silicon, S_Si–Au_Si center, charge +1, spin 1, about C3v symmetry, nucleus: Si with 4 Si at 2.35 to 2.36 Å, 7.7 Å from the atom with the most spin, mean of 6 alike | DD-PBE0 on HSE06 geometries (remark: the ground state is unsure; the isotropic part lacks core polarization) | ²⁹Si isotropic hyperfine coupling constant -3.37 MHz | anisotropic part b of the silicon-29 hyperfine interaction (where A∥ = a + 2b) -1.11 MHz
alpha-quartz silica in P3_221, #154, Li_i–C_O center, charge 0, spin 1/2, about C1 symmetry, nucleus: Si with 3 O at 1.60 to 1.66 Å and 1 C at 1.86 Å, part of the defect, 1.86 Å from the atom with the most spin | PBEsol on HSE06 geometries (remark: the isotropic part lacks core polarization) | ²⁹Si isotropic hyperfine coupling constant 37.5 MHz | anisotropic part b of the silicon-29 hyperfine interaction (where A∥ = a + 2b) -1.15 MHz
zinc-blende Si0.5Ge0.5 in F-43m, #216, Ni_Si center, an ordered alloy, charge +1, spin 1/2, about C3v symmetry, nucleus: Si with 4 Ge at 2.39 to 2.41 Å, 3.94 Å from the atom with the most spin, mean of 3 alike | PBEsol on HSE06 geometries (remark: sensitive to the k-mesh; the isotropic part lacks core polarization) | ²⁹Si isotropic hyperfine coupling constant -19.0 MHz | anisotropic part b of the silicon-29 hyperfine interaction (where A∥ = a + 2b) -4.24 MHz
4H-silicon carbide in P6_3mc, #186, pair made of a vanadium atom occupying a Si lattice site and a F atom occupying a C lattice site, 4H polytype, charge 0, spin 1, on the hexagonal site of Si and the quasi-cubic site of C, about Cs symmetry, nucleus: Si with 4 C at 1.85 to 1.91 Å, 3.07 Å from the atom with the most spin, mean of 2 alike | r²SCAN on HSE06 geometries (remark: the isotropic part lacks core polarization) | ²⁹Si isotropic hyperfine coupling constant -13.3 MHz | anisotropic part b of the silicon-29 hyperfine interaction (where A∥ = a + 2b) -0.84 MHz